Calculated properties

- Li5NCl2 [R-3m], uniaxially strained by +1.5% along [1-100], zero transverse strain: DFT (PBEsol) static dielectric constant 10.6
- magnesium zinc oxide MgZn6O7 [C2/m], uniaxially strained by +1.2% along [010]: DFT (PBEsol) volume 9.7 Å³/atom
- tantalum niobium carbide TaNbC2 [P-6], at p = 2.5 GPa: DFT (PBE) change in volume -1.050 %
- V6GaSn intermetallic [Pm-3], antiferromagnetic order between adjacent (111) planes: DFT (PBE) density of states within about 0.2 eV of the Fermi level 1.657 states/eV per atom, largest spin moment on one atom 0.000 μB
- Ba2SrZr3O9 [Cmmm]: DFT (PBEsol) calculated band gap 3.19 eV
- LaFe3Sn2 intermetallic [P6/mmm]: PET-OMat-S (machine-learned potential) volume 19.2 Å³/atom
- β-tin germanium [I4_1/amd]: DFT (PBE) density of states within about 0.2 eV of the Fermi level 0.414 states/eV per atom, mean Fermi velocity 13.21 10⁵ m/s, energy relative to the lonsdaleite structure 212.2 meV/atom
- cubic cesium cadmium chloride [Pm-3m]: DFT (PBE) (remark: without LO-TO splitting) highest zone-center phonon frequency 204 cm-1